Calculated properties

HSE06-D3(BJ) on r2SCAN+rVV10 geometries predicts that a bilayer of α-In2Se3-type Ga2S3 (fourfold side down) on α-In2Se3-type Ga2S3 (fourfold side up) midway between AcBbA BaAcB and AcBbA CbBaC stacking (stacking written from the bottom layer up, anion sites capitalized) (remark: not checked against measurements; sensitive to the layer spacing, which this method didn't relax) has an energy relative to AcBbA BaAcB stacking of 18.45 meV per unit cell.

transition-state theory on r2SCAN+rVV10 (no better than guessing on published processes) predicts that the initial uptake of tetrakis(dimethylamido)hafnium after the inhibitor butanal (100 Pa; a full layer wherever it stays) on clean tungsten (110) versus OH-terminated amorphous HfO₂ (6.7 OH/nm²) (precursor partial pressure 10 Pa) (remark: this method missed its lab check on sticking probabilities; first steps on ideal surfaces, not a film's selectivity; one patch of a glass that a learned potential made; this approach missed its lab check on selectivity; uptake on HfO2 is rough; uptake on W(110) may be too high) has a lg of the substrate-to-substrate uptake rate ratio, W(110) divided by HfO₂, T = 150 °C of -17.8, a lg of the substrate-to-substrate uptake rate ratio, W(110) divided by HfO₂, T = 250 °C of -16.5 and a lg of the substrate-to-substrate uptake rate ratio, W(110) divided by HfO₂, T = 350 °C of -15.5.